Computed values

Task: estimate the RPBE result for Ta impurity at the Σ19 (331)/[11̄0] symmetric tilt boundary of fcc Cu (0.9 solute atoms per nm²) (remark: the same calculation in r2SCAN missed its lab check).
Answer: segregation energy at the most stable site, relative to the most stable site in bulk Cu (negative = bound) -0.41 eV

Task: estimate the RPBE result for N diffusion along the coincidence interface of Cu(111) with N-terminated WC-type TaN(0001) (matched at 4:3 surface cells, rotated by 30°, TaN strained by -0.6% and -0.6%) (remark: the same calculation in r2SCAN missed its lab check; an idealized interface).
Answer: E_seg relative to the most stable bulk Cu site (negative = bound) -0.10 eV

Q: What does DFT (PBEsol) give for Ni diffusion along the coincidence interface of Cu(111) with β-Si3N4(0001) (matched at 9:1 surface cells, rotated by 0°, Si3N4 strained by -0.3% and -0.3%) (remark: the same calculation in r2SCAN missed its lab check; an idealized interface)?
A: The E_seg relative to the most stable bulk Cu site (negative = bound) is -0.30 eV.